Formula & Space group & Theory & μ_spin(Ni) [μB] & μ_spin(Fe) [μB] & observed \\
\hline
inverse spinel NiFe2O4 & Imma & HSEsol & 1.65 & 3.96 & NiFe2O4 (inverse spinel, Fd-3m): ordered moment = 2.22 μB (for Ni, neutron diffraction), ordered moment = 4.73 μB (for Fe, octahedral B site, neutron diffraction) \\